Simulation summary

Q: What does AM05+SOC give for La2PoTe in P4/mmm, No. 123 (remark: doubtful: it includes the strain energy of another functional's geometry)?
A: The formation energy referenced to the Fm-3m phases of LaPo and LaTe is 8.828 meV/atom.